Computed values

| Crystal | System | Method | Remark | Result |
|---|---|---|---|---|
| dangling bond of N3≡Ga• type near the Al0.25Ga0.75N(0001)/Al2O3 interface | 0.9 Å into the Al0.25Ga0.75N from interface 1, the Ga face, (0001), of Al0.25Ga0.75N against Al2O3, total charge 0, reaction: Ga• + HF → Ga-F + H | HISS | one path at one site in one model; the released atom ends up bonded, not free; the reactants have a lower arrangement; not checked against measurements | energy of the initial state relative to the neutral dangling bond alone and HF in the gas 0.45 eV |
| silicon dangling bond with two Si neighbors and one O neighbor, near the interface of a HfO2/SiO2 bilayer on Si(001) | 0.6 Å into the Si from interface 1, the upper (001) face of Si against SiO2, total charge 0, reaction: Si• + HF → Si-F + H | RPBE | one path at one site in one model; the released atom ends up bonded, not free; not checked against measurements | energy of the initial state relative to the neutral dangling bond alone and HF in the gas -0.61 eV; energy of the transition state relative to the neutral dangling bond alone and HF in the gas 1.11 eV; energy of the final state relative to the neutral dangling bond alone and HF in the gas -0.32 eV; reaction energy from separated reactants to separated products 0.29 eV |
| Si dangling bond with back-bonds to two Si and one Ge near the interface between SiO2 and Si0.5Ge0.5(001) pseudomorphic to Si | 0.8 Å into the Si0.5Ge0.5 from interface 2, total charge 0, reaction: Si• + HF → Si-F + H | HISS | one path at one site in one model; the bonds that change differ from those named; the released atom ends up bonded, not free; not checked against measurements | energy of the initial state relative to the neutral dangling bond alone and HF in the gas 0.01 eV; energy of the transition state relative to the neutral dangling bond alone and HF in the gas 1.51 eV; energy of the final state relative to the neutral dangling bond alone and HF in the gas -0.67 eV; reaction energy from separated reactants to separated products 0.32 eV |
| undercoordinated In with one dangling bond, two bonds to As and one to O near the interface of HfO2-capped, In-terminated InAs(001) | 0.3 Å into the InAs from interface 1, the upper cation-terminated (001) face of InAs against HfO2, total charge 0, reaction: In• + HF → In-F + H | HISS | one path at one site in one model; the start was held apart, and is no minimum; the released atom ends up bonded, not free; the path dips below its start; not checked against measurements | energy of the initial state relative to the neutral dangling bond alone and HF in the gas 0.00 eV |
| trivalent Si center back-bonded to two Si atoms and one O atom near the Si(001)/SiO2 interface | 1.2 Å into the Si from interface 1, total charge 0, reaction: Si• + HF → Si-F + H | HSE06 hybrid DFT | one path at one site in one model; the released atom ends up bonded, not free; not checked against measurements | energy of the initial state relative to the neutral dangling bond alone and HF in the gas -0.18 eV; energy of the transition state relative to the neutral dangling bond alone and HF in the gas 0.73 eV; energy of the final state relative to the neutral dangling bond alone and HF in the gas -1.14 eV; reaction energy from separated reactants to separated products -0.25 eV |
| a Ga dangling bond (backed by three N) near the interface of SiO2 on the polar faces of GaN | 0.7 Å into the GaN from interface 1, the Ga face, (0001), of GaN against SiO2, total charge 0, reaction: among the atoms of Ga• + HF, a step that breaks N-Ga, Ga-F and O-H and forms Ga-H, Ga-F and Ga-O | HSE06 hybrid DFT | one path at one site in one model; not checked against measurements | energy of the initial state relative to the neutral dangling bond alone and HF in the gas -1.13 eV; energy of the final state relative to the neutral dangling bond alone and HF in the gas 0.24 eV; reaction energy from separated reactants to separated products 0.74 eV |
| Ga DB (As_2O back-bonded) near Al2O3/GaAs(001) with Ga termination | 0.5 Å into the GaAs from interface 2, the lower cation-terminated (001) face of GaAs against Al2O3, total charge 0, reaction: Ga• + HF → Ga-F + H | HISS | one path at one site in one model; the released atom ends up bonded, not free; not checked against measurements | energy of the initial state relative to the neutral dangling bond alone and HF in the gas 0.22 eV; energy of the transition state relative to the neutral dangling bond alone and HF in the gas 0.32 eV; energy of the final state relative to the neutral dangling bond alone and HF in the gas -1.12 eV; reaction energy from separated reactants to separated products 0.35 eV |
| threefold-coordinated Si atom with one dangling bond and three O neighbours, near the interface between SiO2 and Si0.75Ge0.25(001) strained to the Si lattice | 3.6 Å into the amorphous SiO2 from interface 2, total charge 0, reaction: Si• + HF → Si-F + H | HISS | one path at one site in one model; the released atom ends up bonded, not free; not checked against measurements | energy of the initial state relative to the neutral dangling bond alone and HF in the gas -0.36 eV; energy of the transition state relative to the neutral dangling bond alone and HF in the gas 0.84 eV; reaction energy from separated reactants to separated products -1.14 eV |
| Si DB with N_2O backbonding near the Si4O5N2/Si(001) interface | 1.9 Å into the amorphous Si4O5N2 from interface 1, total charge 0, reaction: Si• + HF → Si-F + H | HISS | one path at one site in one model; the bonds that change differ from those named; the released atom ends up bonded, not free; may include a change elsewhere in the stack; not checked against measurements | energy of the initial state relative to the neutral dangling bond alone and HF in the gas -0.28 eV; energy of the transition state relative to the neutral dangling bond alone and HF in the gas 0.89 eV; reaction energy from separated reactants to separated products -0.89 eV |
| threefold-coordinated Si atom with one dangling bond and three Si neighbours, near the interface between Al2O3 and Si(001) | 0.9 Å into the Si from interface 1, the upper (001) face of Si against Al2O3, total charge 0, reaction: Si• + HF → Si-F + H | HSE06 hybrid DFT | one path at one site in one model; the start was held apart, and is no minimum; the released atom ends up bonded, not free; the path dips below its start; not checked against measurements | energy of the initial state relative to the neutral dangling bond alone and HF in the gas -0.18 eV |
| Si dangling bond (back-bonded to two Ge and one Si) near the HfO2/SiO2/Si0.75Ge0.25(001) interface with Si0.75Ge0.25 strained to Si | 0.6 Å into the Si0.75Ge0.25 from interface 4, the lower (001) face of Si0.75Ge0.25 against SiO2, total charge 0, reaction: Si• + HF → Si-F + H | LC-ωPBE | one path at one site in one model; the released atom ends up bonded, not free; not checked against measurements | energy of the initial state relative to the neutral dangling bond alone and HF in the gas -0.07 eV; energy of the final state relative to the neutral dangling bond alone and HF in the gas 0.03 eV; reaction energy from separated reactants to separated products 0.40 eV |
| dangling bond of As3≡Ga• type near the GaAs(110)/HfO2 interface | 1.0 Å into the GaAs from interface 2, the lower (110) face of GaAs against HfO2, total charge 0, reaction: Ga• + HF → Ga-F + H | HSE06 hybrid DFT | one path at one site in one model; the released atom ends up bonded, not free; not checked against measurements | energy of the initial state relative to the neutral dangling bond alone and HF in the gas 0.24 eV; energy of the final state relative to the neutral dangling bond alone and HF in the gas -0.59 eV; reaction energy from separated reactants to separated products 0.60 eV |
| Si dangling bond (backed by two O and one Ge) near the interface of SiO2 on Ge(001) | 1.1 Å into the amorphous SiO2 from interface 2, total charge 0, reaction: Si• + HF → Si-F + H | r2SCAN+rVV10 | one path at one site in one model; the released atom ends up bonded, not free; not checked against measurements | energy of the initial state relative to the neutral dangling bond alone and HF in the gas -0.52 eV; energy of the transition state relative to the neutral dangling bond alone and HF in the gas -0.40 eV; reaction energy from separated reactants to separated products -0.63 eV |